{"formula": "ordered CdSn₀.₅Si₀.₅As₂", "sg": "I4̄", "xc": "an optimally tuned hybrid (PBE-based)", "tuned fraction of short-range exact exchange [%]": 24.0, "spread of the WF selected for tuning [Å²]": 4.00}
{"formula": "MnVSbO₆", "sg": "P2₁/c", "xc": "r²SCAN+U", "magnetic moment per atom [Bohr magnetons per atom]": 0.6}
{"formula": "Ca2Pt2Ag", "sg": "Immm", "xc": "r²SCAN", "E_f [eV atom⁻¹]": -0.8}
{"formula": "CsCdAsO4", "sg": "P21/m", "xc": "r²SCAN", "mean atomic volume [Å^3/atom]": 18}
{"formula": "half-Heusler TiPdSn", "sg": "F-43m", "xc": "r²SCAN", "κ_lat along the a axis at 300 K from the phonon Boltzmann equation in r2SCAN [W m-1 K-1]": 14.55, "lattice thermal conductivity along the b axis at 300 K (BTE, r2SCAN) [W m-1 K-1]": 14.55, "c-axis lattice thermal conductivity at 300 K from the Boltzmann transport equation with r2SCAN [W m-1 K-1]": 14.55, "mean free path above which phonons carry half of the heat at 300 K (Boltzmann transport, r²SCAN) [nm]": 95.0, "isotropic average of the lattice thermal conductivity tensor at 300 K without isotopic disorder (phonon Boltzmann equation, r2SCAN meta-GGA) [W m-1 K-1]": 15.20, "4ph scattering rate Γ_4ph normalised by the total rate for heat-carrying modes at 300 K (BTE with r2SCAN force constants) [%]": 4.7}
{"formula": "Li₃TbTe₃", "sg": "R3̄", "xc": "r²SCAN", "remark": "4f moments left out", "magnetic moment per atom [Bohr magnetons per atom]": 0.0}
{"formula": "Al₂WO₆", "sg": "P4₂/mnm", "xc": "HSE", "calculated direct gap Eg^dir [eV]": 3.05, "calculated energy gap including spin-orbit interaction [eV]": 3.05}
{"formula": "MgAg₃Al", "sg": "P2₁/c", "case": "(213̄) face", "xc": "r²SCAN", "work function Φ [eV]": 4.2}
{"formula": "Sc₂OSe₂", "sg": "C2/m", "xc": "HSE", "calculated energy band gap [eV]": 2.0}
{"formula": "Pb₅TeO₈", "sg": "P2₁/c", "xc": "HSE", "calculated direct gap Eg^dir [eV]": 3.39, "calculated energy gap including spin-orbit interaction [eV]": 3.10, "density [g/cm3]": 8.63, "ΔE vs. competing phases [meV per atom]": -19}
{"formula": "In₂SiO₅", "sg": "I4₁/amd", "xc": "HSE", "calculated energy band gap [eV]": 4.0}
{"formula": "CaTaN₂", "sg": "R3̄m", "xc": "r²SCAN", "mean atomic volume [Å^3/atom]": 12}
{"formula": "InGa₂N₃", "sg": "Cmc2₁", "case": "start: r²SCAN", "xc": "G₀W₀@r²SCAN", "smallest direct energy gap from single-shot GW with r²SCAN orbitals and eigenvalues [eV]": 2.28, "offset of the smallest direct gap above the band gap in G0W0 starting from r2SCAN [eV]": 0.00}
{"formula": "Ba3MgNb2O9", "sg": "P-3m1", "xc": "r²SCAN", "κ_lat along the a axis at 300 K from the phonon Boltzmann equation in r2SCAN [W m-1 K-1]": 5.31, "lattice thermal conductivity along the b axis at 300 K (BTE, r2SCAN) [W m-1 K-1]": 5.31, "c-axis lattice thermal conductivity at 300 K from the Boltzmann transport equation with r2SCAN [W m-1 K-1]": 4.87, "mean free path above which phonons carry half of the heat at 300 K (Boltzmann transport, r²SCAN) [nm]": 33.8, "isotropic average of the lattice thermal conductivity tensor at 300 K without isotopic disorder (phonon Boltzmann equation, r2SCAN meta-GGA) [W m-1 K-1]": 5.18, "4ph scattering rate Γ_4ph normalised by the total rate for heat-carrying modes at 300 K (BTE with r2SCAN force constants) [%]": 6.0}
{"formula": "ZnHf2O5", "sg": "Cmcm", "case": "start: r²SCAN", "xc": "GW (G₀W₀@r²SCAN)", "calculated energy band gap [eV]": 6.2}
{"formula": "PaSc", "sg": "P-6m2", "case": "(0001) surface", "xc": "r²SCAN+rVV10", "E_surf [J m⁻²]": 1.6}
{"formula": "Zr2CuSi4", "sg": "Cmcm", "xc": "r²SCAN", "mean atomic volume [Å^3/atom]": 16}
{"formula": "InGa₂P₃", "sg": "Cc", "xc": "r²SCAN+rVV10", "lattice thermal conductivity along the most conductive direction at 300 K (BTE, r2SCAN) [W m-1 K-1]": 41.73}
{"formula": "GdBiO₃", "sg": "R3̄", "xc": "HSE06, on the structure from r²SCAN", "high-frequency dielectric constant (HSE06)": 4.71}
{"formula": "zinc-blende magnesium telluride", "case": "wavelength: 266, thickness: 2000, diameter: 80, bias: 5, gap: HSE06, bands: semilocal", "xc": "HSE06, with r²SCAN's spin-orbit correction", "calculated absorber energy bandgap (Eg) in the photodiode [eV]": 3.07}
{"formula": "Cd3Ga2Te6", "sg": "C2", "case": "(20-1) surface", "xc": "r²SCAN", "E_surf [J m⁻²]": 0.3}
{"formula": "stannite Cu₂CdSiTe₄", "case": "temperature: 300, mass of: Si, mass: 128.0", "xc": "Boltzmann equation in r²SCAN, with Si's mass set to 128", "wave-like tunneling fraction of the lattice thermal conductivity at 300 K from the Boltzmann transport equation in r2SCAN with the mass of one element altered [%]": 1.80, "r2SCAN BTE 4ph share of heat-carrying phonon scattering at T = 300 K with mass substitution on one element [%]": 15.6, "phonon mean free path at 50% cumulative lattice thermal conductivity at 300 K (BTE, r2SCAN, one element's mass changed) [nm]": 110.4, "κL along a at 300 K (BTE, r2SCAN, one element's mass modified) [W m-1 K-1]": 5.20, "b-axis lattice thermal conductivity at 300 K (BTE, r2SCAN) with the atomic mass of one element changed [W m-1 K-1]": 5.20, "κph ∥ c (300 K, phonon BTE, DFT-r2SCAN, modified mass for one element) [W m-1 K-1]": 4.31}
{"formula": "La2NiZn", "sg": "P21/m", "xc": "r²SCAN+rVV10", "calculated energy band gap [eV]": 0.0}
{"formula": "ordered Rb₁.₅Na₀.₅CrO₄", "sg": "P3̄m1", "xc": "r²SCAN", "bulk elastic modulus [GPa]": 32}